Simulation summary

According to LAK on r2SCAN geometries, a Ga atom (bonded to 4 O; 2.98 Å from the defect) at an O vacancy (charge +2; the missing O was bonded to 1 In, 1 Ga and 1 Zn; nearest metals Zn at 2.1 Å, In at 2.5 Å, Ga at 3.0 Å, Ga at 3.1 Å and Ga at 3.5 Å) in melt-quenched amorphous InGaZnO$_4$ (quench rate 270 K/ps) (remark: such values missed their lab check; a learned potential made the glass) has a C_Q(⁷¹Ga) of 15.3 MHz.